First-principles data

When the gas-phase ion-pair formation e⁻ + AlMe(NiPr2) → AlMe⁺ + NiPr2⁻ + e⁻ is calculated with ωB97M-V//ωB97X-D3(BJ) (remark: not checked against measurements), the 0 K thermochemical limit for the reaction is 9.15 eV.